Computed values

TM run on C₂₄H₂₂N₂O₄ (space group No. 2) finished: effective mass of electrons = 2.53 m_0
r2SCAN run on Cs2KRbMg2Cd2Sb4 (space group Fmm2), +2.4% uniaxial strain along [100], other dimensions held finished: effective mass of electrons = 0.18 m_0
MGGAC run on CuCsC₂ (space group No. 123) finished: effective mass of electrons = 0.47 m_0
HSEsol run on WO3 (space group Pbcn), -3% biaxial strain in the (001) plane, other dimensions held finished: effective mass of electrons = 0.40 m_0 [expt.: unstrained WO3 (P21/c): electron mass 0.9 m_e (298 K, approximate value)]
r2SCAN run on BaSrZr2O6 (space group P4/mmm) finished: effective mass of electrons = 0.51 m_0
PBEsol+D3 run on SeBr₃ (space group No. 8), on the lattice of TeBr3 (remark: doubtful) finished: effective mass of electrons = 2.12 m_0
r2SCAN run on Al₄CdSb₄Te (space group No. 160) (remark: doubtful) finished: effective mass of electrons = 0.33 m_0
GLLB-SC run on 3R-CuScO₂ finished: effective mass of electrons = 0.74 m_0
PBEsol run on HgMg₂SSe₂ (space group No. 36), on the lattice of Cd2HgSSe2 finished: effective mass of electrons = 0.16 m_0
r2SCAN+rVV10 run on α-boron trioxide finished: effective mass of electrons = 1.57 m_0
r2SCAN run on CdLi₂Te₂ (space group No. 11), at 0.5 GPa finished: effective mass of electrons = 0.33 m_0
AK13 run on HfO2 (space group P42/nmc), -0.8% uniaxial strain along [110] finished: effective mass of electrons = 0.92 m_0